{"formula": "Ni4O8SiTi", "sg": "F-43m, no. 216", "xc": "MACE-MPA-0 (machine-learned potential)", "polycrystalline longitudinal sound velocity [km/s]": 7.304, "S-wave velocity of the polycrystalline material [km/s]": 3.828, "Debye temperature from elastic wave velocities [K]": 589.1}